C on Si's site near the interface of nitrided SiO2 on 4H-SiC(11-20), 0.9 Å into the 4H-SiC from interface 2, at a site bonded to 1 C + 2 N + 1 O
functional: HSE06 hybrid DFT
remark: one site in one model; this method missed its lab check
defect level (+1/0) above EV of 4H-SiC: 0.00 eV
ε(+1/0) relative to the conduction band minimum of 4H-SiC, measured downward: 3.14 eV
(+1/0) charge transition level above the VBM of amorphous SiO2: 2.60 eV
(+1/0) charge transition level below the CBM of amorphous SiO2: 4.88 eV